Crystal  Symmetry  Method  Effective mass of the hole polaron [mₑ]
ordered Hg$_{0.5}$Zn$_{0.5}$S  I-42d, #122  DFT (r2SCAN)  0.78